Computed values

## RuP3 [P-1, No. 2], (001)-oriented surface, P-terminated, with Ru beneath
r2SCAN results
calculated band gap at the surface: 0.16 eV

## zinc diselenite [Pbcn, No. 60], (001)-oriented surface, Se-terminated, with O beneath
r2SCAN results
calculated band gap at the surface: 3.51 eV

## Ba2VO(PO4)2 [C2/c], (110) surface, ending in O over O and BaO
r2SCAN+U results
calculated band gap at the surface: 2.00 eV

## SrCu2GeS4 [P3221, No. 154], (10-10)-oriented surface, S-terminated, with S and Sr beneath
r2SCAN results
calculated band gap at the surface: 1.10 eV

## clinopyroxene CaZnGe2O6 [C2/c, No. 15], (010)-oriented surface, terminated by 2 O, with Ca beneath
r2SCAN results
calculated band gap at the surface: 3.12 eV

## rocksalt lead telluride, (111)-oriented surface, terminated by a half layer of Pb, with Te beneath
r2SCAN+rVV10 results
calculated band gap at the surface: 1.02 eV

## Sr4Mn3O10 [Cmce], (100) surface, ending in half a plane of O over 2 O and Sr4Mn3O4
r2SCAN+U results
calculated band gap at the surface: 1.30 eV

## samarium cobaltite [Pnma, No. 62], (100)-oriented surface, terminated by 2 O, with Sm beneath
r2SCAN+U results
remark: 4f levels left out
calculated band gap at the surface: 1.30 eV

## gadolinium pyrosilicate [P-1, No. 2], (01-1)-oriented surface, O-terminated, with O and GdO beneath
r2SCAN results
calculated band gap at the surface: 3.55 eV

## Sr2OsH6 [Fm-3m, No. 225], (331)-oriented surface, terminated by 2 H, with SrH beneath
r2SCAN results
calculated band gap at the surface: 2.00 eV

## green phase Y211, (011)-oriented surface, Cu-terminated, with 2 O beneath
r2SCAN results
calculated band gap at the surface: 0.53 eV

## α-cobalt metavanadate, (20-1)-oriented surface, O-terminated, with V beneath
r2SCAN+U results
calculated band gap at the surface: 2.23 eV

## beryllium hypophosphite [P41212, No. 92], (104)-oriented surface, H-terminated, with H4O beneath
r2SCAN+rVV10 results
calculated band gap at the surface: 4.53 eV

## BaMnS2 [Cmcm, No. 63], (130)-oriented surface, Mn-terminated, with BaS beneath
r2SCAN+rVV10 results
calculated band gap at the surface: 1.68 eV

## scheelite-type potassium perrhenate, (001)-oriented surface, terminated by 2 O, with KRe beneath
r2SCAN results
calculated band gap at the surface: 4.59 eV

## Sr6BiFe(BO3)6 [R-3, No. 148], (31-42)-oriented surface, terminated by 2 O, with O beneath
r2SCAN+U results
calculated band gap at the surface: 1.04 eV